Calculated properties

At the HSE06 + SOC level, holes in triclinic SiAsS (space group No. 2) shows a maximum PF/τ at 300 K of 6.1 ×10¹⁰ W/(m K² s), a maximum PF/τ at 600 K of 16 ×10¹⁰ W/(m K² s) and a maximum PF/τ at 900 K of 28 ×10¹⁰ W/(m K² s). According to DFT (r2SCAN), the S 2p core level of breathing pyrochlore Cr₄InCuS₈ (reference: 2H-TaS2, in space group 194) has an EB referred to the valence-band maximum (VBM) of 161.17 eV, a core-level shift (CLS) of 0.36 eV, an initial-state component of the XPS chemical shift of 0.03 eV and a relaxation contribution to the binding energy shift of 0.33 eV. According to DFT (r2SCAN), monoclinic ordered Ga₀.₂₅Al₀.₇₅N (space group No. 6) has a gallium phonon band centre of 246 cm^-1, an aluminum phonon band centre of 435 cm^-1 and a nitrogen phonon band centre of 619 cm^-1. At the DFT-PBEsol level, A15 Fe shows a resistivity ρ at 300 K of 31.0 μΩ cm. Measurements on Fe (Im-3m) find a resistivity of 9.7 μΩ cm (annealed). At the r2SCAN+rVV10 level, tetragonal ordered Mg₀.₇₅Cd₀.₂₅Te (space group No. 115) shows a magnesium phonon band centre of 227 cm^-1, a cadmium phonon band centre of 95 cm^-1 and a tellurium phonon band centre of 97 cm^-1. According to r2SCAN+rVV10, monoclinic SnMgAsP (space group No. 9) (at 300 kelvin) has a lattice thermal conductivity along the a axis of 12 W/m-K, a b-axis lattice thermal conductivity of 11 W/m-K and a c-axis phonon thermal conductivity kph of 14 W/m-K. According to DFT (r2SCAN), beta-GaAgO₂ has a clamped-ion dielectric permittivity ε(∞) of 4.77, an ε_ionic of 5.66, a refraction index of 2.18, a birefringence magnitude of 0.039, a reflectivity below the band gap of 0.138 and an αe of 7.25 Å³ per formula unit. At the r2SCAN+U level, triclinic FeLa₂GeO₆ (space group No. 2) shows an average on-site harmonic force constant for lanthanum of 176 N/m, an average on-site harmonic force constant for iron of 185 N/m, an average on-site harmonic force constant for germanium of 414 N/m and an average on-site harmonic force constant for oxygen of 175 N/m.